r²SCAN predicts that C on Al's site at the threading screw (c-type) dislocation in AlN (P63mc) (Burgers vector [0001], line along [0001], lowest core structure found, one defect per 10.0 Å of line) (remark: this method missed its lab check in Si) has a defect–dislocation binding energy for q = +1, positive for attraction of 5.72 eV, a defect–dislocation binding energy for q = 0, positive for attraction of 6.21 eV and a defect–dislocation binding energy for q = -1, positive for attraction of 7.03 eV.
r²SCAN gives vacancy-mediated Sn diffusion in cubic RuTi (Pm-3m) (replacing titanium, with a titanium-site vacancy as its partner) a net atomic charge of Sn from Bader analysis, lowest-energy state of 0.35 e, a local magnetic moment on Sn in the most stable configuration of 0 Bohr magnetons, a defect relaxation volume in the ground state of -1.8 Å3, a d_min(Sn-Ru) in the lowest-energy configuration of 2.68 Å and a d_min(Sn-Ti) in the lowest-energy configuration of 3.05 Å.
rev-vdW-DF2 gives the reaction Co(acac)2* → Co(CH3C(O)CHC(CH2)O)(acac)* + H* on Si-terminated CoSi2(111) precovered with 4.7 I per nm² (1.49 nm² cell, acac: acetylacetonate) (remark: this method missed its lab check on clean surfaces' barriers; the layer rearranges into a higher form than its reference, and a lower one may exist) an ETS − EIS, with the adsorbed reactant as initial state of 0.61 eV and a transition-state energy relative to the gas-phase reactant of -0.26 eV.
r2SCAN + defect scattering theory predicts that a pair made of a missing Si atom and an interstitial O atom (V_{Si}–O_{i}) in orthorhombic Ni2Si (Pnma) (remark: not checked against measurements) has a direction-averaged residual resistivity per atomic percent in the dilute limit of 34.9 μΩ cm per at.%, a residual resistivity increase per at.% of defects along [100], dilute limit of 34.2 μΩ cm per at.%, a residual resistivity increase per at.% of defects along [010], dilute limit of 32.4 μΩ cm per at.% and a specific residual resistivity along the c axis (dilute limit) of 38.1 μΩ cm per at.%.